## TiN(111) whose next N layer is entirely O, with one O in three carrying H, and with the surface product of O-H* + MoOCl$_4$ → O-MoOCl$_3$* + HCl, reaction MoOCl3* + H2 → MoHCl3(OH)*, in-plane cell area 0.93 nm², pressure of the gas 10 Pa
transition-state theory on optB88-vdW//r²SCAN+rVV10 results
remark: not checked against measurements; other bonds change too; the precursor's own reaction is doubtful; with estimated vibrations
log10 of the first-order rate constant for reaction of the adsorbed species, in s⁻¹, at 250 °C: -4.4

## clean Ru(0001), reaction TaCl5 → TaCl4* + Cl* at a full inhibitor layer of butanethiol (bound by BuSH → C4H9S* + ½ H2; 5.7 per nm²), in-plane cell area 1.57 nm², pressure of the gas 10 Pa
transition-state theory on rev-vdW-DF2//r²SCAN+rVV10 results
remark: not checked against measurements; an unconfirmed saddle; the inhibitors move aside, over an unknown barrier; with estimated vibrations
log10 of the first-order rate constant for reaction of the adsorbed species, in s⁻¹, at 400 °C: -1.9

## bare Cu(111), reaction TiI4 → TiI3* + I* at a full inhibitor layer of butanethiol (bound by BuSH → C4H9S* + ½ H2; 6.1 per nm²), less one molecule per cell,, 1.48 nm² cell, gas at 10 Pa
transition-state theory on rev-vdW-DF2//r²SCAN+rVV10 results
remark: not checked against measurements; an inhibitor lifts off the surface, over an unknown barrier; from a constrained structure, not a true saddle; includes a rearrangement of the surface; other bonds change too; the inhibitors move aside, over an unknown barrier; the top may be a constrained point on the way into the layer; with estimated vibrations
log10 of the first-order rate constant for reaction of the adsorbed species, in s⁻¹, at 400 °C: -2.2

## bare W(110), reaction [C5H14NSi]* + Si(OH)(OtBu)3 → OH* + [C5H14NSi]Si(OtBu)3* (Si(OH)(OtBu)3 = tris(tert-butoxy)(hydroxy)silane) at a full inhibitor layer of (dimethylamino)trimethylsilane (bound by SiMe3(NMe2) → SiC5H14N* + ½ H2; 2.0 per nm²), less one molecule per cell,, 1.48 nm² cell, gas at 10 Pa
transition-state theory on optB88-vdW//r²SCAN+rVV10 results
remark: not checked against measurements; from a constrained structure, not a true saddle; with estimated vibrations
log10 of the first-order rate constant for reaction of the adsorbed species, in s⁻¹, at 250 °C: -24.0

## amorphous HfO$_2$ slab terminated by 6.7 F per nm², reaction F* + Hf(MeCp)2Me(OMe) → Me* + Hf(MeCp)2F(OMe) (Hf(MeCp)2Me(OMe) = methoxo(methyl)bis(methylcyclopentadienyl)hafnium), in-plane cell area 1.19 nm², pressure of the gas 10 Pa
transition-state theory on optB88-vdW//r²SCAN+rVV10 results
remark: r2SCAN+rVV10 missed its lab check on sticking probabilities; a lower path may exist; one patch of a glass that a learned potential made; the slab has a lower form; with estimated vibrations
log10 of the first-order rate constant for reaction of the adsorbed species, in s⁻¹, at 250 °C: -1.2

## OH-terminated amorphous SiO$_2$ (4.1 OH nm⁻²), reaction RuCpEt(CO)2 → Ru(C5H5)Et(CO)* + CO (RuCpEt(CO)2 = dicarbonyl(cyclopentadienyl)(ethyl)ruthenium) at a full inhibitor layer of bis(dimethylamino)dimethylsilane (bound by SiMe2(NMe2)2 + H* → SiC4H12N* + C2H7N; 2.1 per nm²), in-plane cell area 1.45 nm², pressure of the gas 10 Pa
transition-state theory on rev-vdW-DF2//r²SCAN+rVV10 results
remark: not checked against measurements; from a constrained structure, not a true saddle; one patch of a glass that a learned potential made; the slab has a lower form; with estimated vibrations
log10 of the first-order rate constant for reaction of the adsorbed species, in s⁻¹, at 250 °C: -15.1

## β-Si$_3$N$_4$(0001) surface terminated with 6.0 Si-H and 6.0 NH groups per nm², reaction Si-H* + MoCl5 → Si-MoCl4* + HCl, in-plane cell area 1.50 nm², pressure of the gas 10 Pa
transition-state theory on HSE06-D3(BJ)//r²SCAN+rVV10 results
remark: r2SCAN+rVV10 missed its lab check on sticking probabilities; an approximate top, which may be no true saddle; includes a rearrangement of the surface; the adsorbed molecule has a nearly broken bond
log10 of the first-order rate constant for reaction of the adsorbed species, in s⁻¹, at 250 °C: -5.0

## OH-terminated amorphous Al$_2$O$_3$ (7.2 OH nm⁻²), reaction MoF6 → MoF5* + F* at a full inhibitor layer of butylphosphonic acid (bound by BuPO3H2 + OH* → PC4H10O3* + H2O; 5.4 per nm²), less one molecule per cell,, in-plane cell area 1.11 nm², pressure of the gas 10 Pa
transition-state theory on optB88-vdW//r²SCAN+rVV10 results
remark: not checked against measurements; a higher saddle may lie on the way; an unconfirmed saddle; one patch of a glass that a learned potential made; the reference layer relaxed to a lower form; the slab has a lower form; with estimated vibrations
log10 of the first-order rate constant for reaction of the adsorbed species, in s⁻¹, at 400 °C: 2.2